First-principles data

- one adsorbed palladium atom at a step with a triangular microfacet (B type) on the (111) surface of iridium: r²SCAN+rVV10 d(Ir)_min at the bottom of the step 2.60 Å, q_Bader at the step foot 0.03 e, unsigned Hirshfeld atomic spin moment at the foot of the step 0.00 Bohr magnetons